Computed values

compound & symmetry & system & method & remark & O 1s BE shift referenced to the same crystallographic site in the pristine host [eV] & O 1s binding energy minus its site-averaged value in the defect-free lattice [eV] \\
\hline
indium gallium zinc oxide InGaZnO4 & P2/m & Sn-O pair (Sn_In–O_i), Ga and Zn ordered in rows, charge +1, on the In site with 6 O at 2.15 to 2.21 Å and the O site with 1 Ga at 1.94 Å and 3 In at 2.21 to 2.23 Å, atom: O with 1 O at 1.45 Å, 1 Sn at 2.06 Å and 1 In at 2.14 Å, bonded to the defect's own O & HSE06 ΔSCF on r2SCAN geometries & such values missed their lab check & 2.51 & 2.41 \\